Calculated properties

* MgLa2Zn [Fm-3m], (110) surface, 8.0 Å film: HSE06 calculated VBM–CBM gap 0.00 eV
* triclinic SrV$_4$O$_{10}$ [P$\bar{1}$, no. 2]: SCAN+rVV10 (remark: doubtful: it includes the strain energy of another functional's geometry) E$_f$ -2.85 eV/atom
* rhombohedral Mg$_{24}$CSe$_{23}$ [R3, no. 146]: optB88-vdW maximum atom-resolved spin moment 1.230 Bohr magnetons
* hexagonal Ba$_2$PtCuSb$_2$ [P$\bar{6}$m2, no. 187]: r²SCAN (remark: doubtful) density of states within about 0.4 eV of the Fermi energy 0.345 states/eV per atom
* tetragonal ZrGaSe [P4/nmm, no. 129], substitutional S impurity at the Se site (S$_\text{Se}$), 1 in 8: SCAN (remark: doubtful: it includes the strain energy of another functional's geometry) ΔE$_{sub}$ -0.47 eV
* rhombohedral Sr$_2$PtAl [R3m, no. 160], (11$\bar{2}$0) surface plane, 8.7 Å film: HSE06 vacuum work function 3.00 eV
* rhombohedral Sc$_2$BiTe [R3m, no. 160], neutral Bi-on-Sc antisite (Bi$_\text{Sc}$) (site 2 of 2), 28-atom cell: r²SCAN density of states within about 0.4 eV of the Fermi energy 0.585 states/eV per atom
* orthorhombic La$_2$PtPd$_2$ [Immm, no. 71], (010) surface plane, 13.3 Å film: HSEsol vacuum work function 3.38 eV
* hexagonal GaTe, substitutional Ir impurity at the Te site (Ir$_\text{Te}$), 1 in 16: vdW-DF3-opt1 (remark: doubtful: it includes the strain energy of another functional's geometry) ΔE$_{sub}$ 2.73 eV
* tetragonal CoGa$_3$ [P4$_2$/mnm, no. 136]: MS2 density of states within about 0.4 eV of the Fermi energy 0.312 states/eV per atom
* tetragonal Fe$_3$CoNi [P4mm, no. 99], (110) surface plane, 3.5 Å film: r²SCAN vacuum work function 4.56 eV
* tetragonal Sr$_8$Pt$_4$Cu$_{12}$PbAs$_{15}$ [I$\bar{4}$m2, no. 119]: BEEF-vdW density of states within about 0.4 eV of the Fermi energy 0.378 states/eV per atom
* rhombohedral TiMoC [R3m, no. 160]: r2SCAN+SOC density of states within about 0.4 eV of the Fermi energy 0.688 states/eV per atom
* Ag3AuAl4O8 [Imm2]: AM05 (remark: doubtful: it includes the strain energy of another functional's geometry) E$_f$ -1.93 eV/atom
* tetragonal Mn$_2$Fe$_2$PdNi$_3$ [P4/mmm, no. 123]: PET-OMat-S (machine-learned potential) volume per atom 12.4 A^3/atom
* Al7NAs6 [R3], Mg substituting for Al (site 1 of 3), 1 in 21: mBJ (remark: doubtful: the moment doesn't fit the electron count, so bands are partly filled on this k-mesh) total magnetic moment per cell 0.873 Bohr magnetons, maximum atom-resolved spin moment 0.062 Bohr magnetons